When ScPd5Al2 (I4/mmm) is calculated with r²SCAN, the density is 8.77 g/cm3, the decomposition energy ΔEd (compound minus competing phases) is -47 meV atom⁻¹, the cohesive energy of the solid is 4.91 eV per atom and the density of states at the Fermi level is 0.23 per eV per atom.